Crystal	Theory	Remark	d<sub>min</sub>(adatom–Mo) at the lowest-energy adsorption site [Å]	z<sub>ad</sub> − z<sub>top</sub>(clean) at the lowest-energy site [Å]	QTAIM (Bader) charge at the minimum-energy site [e]	Adatom local spin magnetic moment, magnitude, by Hirshfeld analysis at the energetically most favourable site [μB]
adsorbed Ag monomer on the clean (001) surface of beta-Mo<sub>2</sub>N	rev-vdW-DF2	-	2.88	1.67	-0.30	0.00
single W adatom on the Mo(110) surface whose outermost layer is one-quarter Sn	r2SCAN+rVV10	the added element's arrangement is assumed	2.42	1.24	-0.14	0.00
individual W adatom on a one-atom-thick Mo overlayer lattice-matched to its W(110) substrate	r2SCAN+rVV10	the added element's arrangement is assumed	2.40	1.80	-0.22	0.00
single rhodium adatom on rhodium (111) with molybdenum on a quarter of the top-layer lattice sites	DFT (PBEsol)	the added element's arrangement is assumed	2.27	1.80	-0.17	0.00
isolated Mo adatom on Mo-doped Ta(110) (25% substitution in the first layer)	r2SCAN+rVV10	the added element's arrangement is assumed	2.33	1.64	-0.41	0.00
a single Ru adatom on one layer of pseudomorphic Mo on Ru(0001)	r2SCAN+rVV10	the added element's arrangement is assumed	2.41	1.79	-0.54	0.00